DFT results

Task: estimate the HSE result for Y on the Zr site next to W on the Hf site in ordered Hf0.5Zr0.5O2 (Pc) (chemically ordered alloy).
Answer: M_tot (q = +1) 0 μ_B, M_tot (q = 0) 1 μ_B, M_tot (q = -1) 2 μ_B, M_tot (q = -2) 3 μ_B and M_tot (q = -3) 2 μ_B

Task: estimate the HSE result for an O vacancy next to Zr on the Hf site in polar orthorhombic hafnia (Pca2_1).
Answer: M_tot (q = +2) 0 μ_B, M_tot (q = +1) 1 μ_B, M_tot (q = 0) 0 μ_B, M_tot (q = -1) 1 μ_B and M_tot (q = -2) 0 μ_B

Q: What does HSE give for Sr on the La site next to N on the O site in A-type lanthana (remark: N_O–Sr_La(+6) may not be converged)?
A: The M_tot (q = +6) is 0 μ_B.

Q: What does HSE give for Ta on the Zr site next to Si on the Zr site in monoclinic zirconium dioxide (P2_1/c) (remark: some electrons of Si_Zr–Ta_Zr(-2) may be the host's own)?
A: The M_tot (q = -2) is 1 μ_B.

Task: estimate the HSE result for substitutional P next to substitutional Al in C (carbon) (Fd-3m).
Answer: M_tot (q = +2) 0 μ_B, M_tot (q = +1) 1 μ_B, M_tot (q = 0) 0 μ_B and M_tot (q = -2) 0 μ_B

Q: What does HSE give for C on the Al site next to C on the Al site in α-aluminum oxide (R-3c)?
A: The M_tot (q = +4) is 2 μ_B, the M_tot (q = +3) is 1 μ_B, the M_tot (q = +2) is 0 μ_B and the M_tot (q = -2) is 0 μ_B.

Task: estimate the HSE result for an interstitial F atom next to substitutional Se in diamond cubic silicon.
Answer: M_tot (q = +1) 0 μ_B and M_tot (q = 0) 1 μ_B

Q: What does HSE give for a C self-interstitial next to P on the Si site in 4H-silicon carbide (P6_3mc) (remark: another spin is within 0.1 eV)?
A: The M_tot (q = +1) is 2 μ_B.

Q: What does HSE give for an O vacancy next to Na on the Zn site in zincite (zinc oxide)?
A: The M_tot (q = +1) is 0 μ_B and the M_tot (q = -1) is 0 μ_B.

Task: estimate the HSE result for Nb on the Ti site next to La on the Sr site in antiferrodistortive STO (remark: sensitive to the host's soft mode; the perfect host can distort, which the reference lacks).
Answer: M_tot (q = +2) 0 μ_B

Q: What does HSE give for S on the O site in low quartz (silica)?
A: The M_tot (q = +1) is 1 μ_B and the M_tot (q = 0) is 0 μ_B.

Task: estimate the HSE result for an interstitial H atom next to Y on the Al site in wurtzite aluminum nitride (P6_3mc).
Answer: M_tot (q = +1) 0 μ_B and M_tot (q = -1) 0 μ_B

Q: What does HSE give for a Zn vacancy next to Sn on the Ga site in InGaZnO4 (IGZO) (P2/m) (chemically ordered alloy) (remark: the host may rearrange around Sn_Ga–v_Zn(+2); a lower state of Sn_Ga–v_Zn(+2) may be missing)?
A: The M_tot (q = +2) is 1 μ_B.

Q: What does HSE give for P on the N site next to Ca on the Ga site in wurtzite gallium nitride (P6_3mc) (remark: Ca_Ga–P_N(+5) can rearrange into a lower defect; Ca_Ga–P_N(+5) may not be converged; Ca_Ga–P_N can rearrange into a lower defect)?
A: The M_tot (q = +5) is 0 μ_B.

Task: estimate the HSE result for Ca on Ga's site next to Li on Ga's site in beta-Ga2O3 (C2/m).
Answer: M_tot (q = 0) 1 μ_B, M_tot (q = -1) 0 μ_B, M_tot (q = -2) 1 μ_B and M_tot (q = -3) 0 μ_B

Q: What does HSE give for Al on Ge's site next to F on O's site in alpha-quartz GeO2 (P3121)?
A: The M_tot (q = +1) is 1 μ_B and the M_tot (q = 0) is 0 μ_B.

Task: estimate the HSE result for F on O's site next to a vacancy of Si in HfSiO4 (I41/amd) (remark: F_O–v_Si(+1) can rearrange into a lower defect; the host may rearrange around F_O–v_Si(+1); F_O–v_Si can rearrange into a lower defect).
Answer: M_tot (q = +1) 2 μ_B

Q: What does HSE give for substitutional Si next to substitutional N in diamond-cubic germanium (Fd-3m)?
A: The M_tot (q = +1) is 0 μ_B, the M_tot (q = 0) is 1 μ_B and the M_tot (q = -1) is 0 μ_B.

Q: What does HSE give for a Ge vacancy next to B on the Ge site in zinc-blende Si0.5Ge0.5 (chemically ordered alloy) (remark: B_Ge–v_Ge(-1) can rearrange into a lower defect; another spin is within 0.1 eV)?
A: The M_tot (q = -1) is 0 μ_B.

Q: What does HSE give for Mg on the B site next to C on the N site in BN (boron nitride) (F-43m)?
A: The M_tot (q = +1) is 1 μ_B, the M_tot (q = 0) is 0 μ_B, the M_tot (q = -1) is 1 μ_B and the M_tot (q = -2) is 0 μ_B.